CuO (copper monoxide) [Fm-3m, cubic] by DFT (LDA) -> DOS within ~0.4 eV of EF 0.683 states/eV per atom, highest zone-center phonon frequency of the computed cell 414.8 1/cm
FeYAsS [P4/nmm], spins alternating (110) planes by DFT-PBE -> DOS within ~0.4 eV of EF 0.496 states/eV per atom, largest on-site spin moment 2.202 μB, ΔE relative to the FM-initialized calculation -96.08 meV per Fe atom
Pt8GeSi7 [Pm] by DFT-PBEsol -> DOS within ~0.4 eV of EF 0.260 states/eV per atom
honeycomb sodium iridate, +2.4% uniaxial strain parallel to [010] by DFT-PBE -> DOS within ~0.4 eV of EF 0.459 states/eV per atom, spin polarization ratio near the Fermi energy -41.99 %, largest on-site spin moment 0.620 μB; vs experimental value: unstrained Na2IrO3 (C2/m): ordered moment = 0.22 μB (for Ir, zigzag order, neutron diffraction)
In8WSSe6 [P3m1, trigonal], under 1.5 GPa by DFT (LDA) -> DOS within ~0.4 eV of EF 0.271 states/eV per atom
Y2Pt8GaAl [Cmmm] by DFT-PBE -> DOS within ~0.4 eV of EF 0.389 states/eV per atom
CSi3 [Cm, monoclinic] by DFT-r2SCAN -> DOS within ~0.4 eV of EF 0.214 states/eV per atom
SnSi2 [P3m1], on the lattice of GeSi2 by DFT-PBEsol -> DOS within ~0.4 eV of EF 0.173 states/eV per atom
SnSi7C4Ge4 [P3m1, trigonal], -1.6% equibiaxial strain in (0001) by GFN1-xTB (tight binding) -> DOS within ~0.4 eV of EF 0.118 states/eV per atom, strain energy Es 5.744 meV per atom, average in-plane stress (tensile positive) -3.205 GPa
TaWMo2Se8 [P-6m2, hexagonal], -1.6% equibiaxial strain in (0001) by DFT (LDA) -> DOS within ~0.4 eV of EF 0.212 states/eV per atom
VNbAs2Cl2 [P2/m, monoclinic], +1% equibiaxial strain in (010) by DFT-r2SCAN (remark: doubtful: the average over energy may be far from the value at the Fermi level itself, and can even change the other way) -> DOS within ~0.4 eV of EF 0.335 states/eV per atom
TaWMo2S8 [Pmm2] by DFT-r2SCAN -> DOS within ~0.4 eV of EF 0.211 states/eV per atom
ZrTa2C3 [C2/m, monoclinic], Immm ordering by DFT-PBEsol -> DOS within ~0.4 eV of EF 0.293 states/eV per atom
Sr2FeOsO6 [I4/mmm] by DFT (LDA) (remark: doubtful) -> DOS within ~0.4 eV of EF 0.564 states/eV per atom, largest on-site spin moment 3.544 μB
HfTiSiGe [Pmma, orthorhombic] by WC -> DOS within ~0.4 eV of EF 0.557 states/eV per atom
TiCo6Ge3Si3 [P3m1, trigonal], (0001) plane strained biaxially by -3%, remaining dimensions unchanged by DFT-PBE -> DOS within ~0.4 eV of EF 0.701 states/eV per atom, spin polarization ratio near the Fermi energy -1.14 %, largest on-site spin moment 0.317 μB, strain energy Es 30.94 meV per atom, average in-plane stress (tensile positive) -14.52 GPa
NbFe6Pb6 [P6/mmm, hexagonal] by DFT-PBE -> DOS within ~0.4 eV of EF 0.773 states/eV per atom, spin polarization ratio near the Fermi energy -38.39 %, largest on-site spin moment 2.524 μB
Ca2Cu3O4Cl2 [I4/mmm, tetragonal] by DFT (LDA) -> DOS within ~0.4 eV of EF 0.286 states/eV per atom, spin polarization ratio near the Fermi energy -0.51 %, largest on-site spin moment 0.286 μB
NaMn4O8 [R-3m, rhombohedral] by DFT-PBE (remark: doubtful) -> DOS within ~0.4 eV of EF 0.303 states/eV per atom, spin polarization ratio near the Fermi energy -99.14 %
TiSn2PtS8 [P2/m, monoclinic], -1.5% uniaxial strain parallel to [100] by DFT (LDA) -> DOS within ~0.4 eV of EF 0.186 states/eV per atom
Pb2Si4CGe5 [P3m1], on the lattice of Sn2Si4CGe5 by revPBE -> DOS within ~0.4 eV of EF 0.200 states/eV per atom
Y3Sc2AlN6 [P3m1], P3m1 order with 7% unlike pairs by DFT (LDA) -> DOS within ~0.4 eV of EF 0.041 states/eV per atom
W3ReS6Se2 [P3m1] by PBE+D3(BJ) -> DOS within ~0.4 eV of EF 0.241 states/eV per atom, spin polarization ratio near the Fermi energy 17.65 %, largest on-site spin moment 0.373 μB
TiV2NbO8 [C2/m, monoclinic], +0.8% equibiaxial strain in (010) by DFT-PBEsol -> DOS within ~0.4 eV of EF 0.484 states/eV per atom, spin polarization ratio near the Fermi energy 90.74 %, largest on-site spin moment 1.319 μB